Computed values

According to r²SCAN+rVV10, a surface O atom (bonded to H and Si, and to Hf of the adsorbate; donating an H bond to O; 0.1 Å below the adsorbate-free surface's top heavy atom) beside the adsorbed product of the step O-HfI3* + H2O → O-HfI2(OH)* + HI (earlier: HfI4 binds at O-H and loses I as HI) on α-cristobalite SiO2(101) slab with single (Q3) silanols at a coverage of 4.9 nm⁻² (surface coverage 0.61 nm⁻²) (remark: the product may have lower forms) has a bond length O-H of 0.98 Å, a bond length O-Si of 1.68 Å, a bond length O-Hf (to the adsorbate) of 2.31 Å and a hydrogen-bond length from H to its acceptor (donated to O) of 2.12 Å.
At the r²SCAN+rVV10 level, an O atom (bonded to H and C) of intact adsorbed EtCOOH on bare α-Al2O3(0001) (coverage 0.73 per nm²) (remark: at best metastable, as a reacted form is lower) shows a bond length O-H of 0.97 Å, a bond length O-C of 1.32 Å and a height above the adsorbate-free surface's top heavy atom of 4.3 Å.